Simulation summary

Task: estimate the HSE result for Sn2SeSC2N2F2 in Pmn21 (remark: doubtful: it includes the strain energy of another functional's geometry).
Answer: mixing energy relative to SnSCNF and SnSeCNF in the Pnma structure -0.015 meV atom⁻¹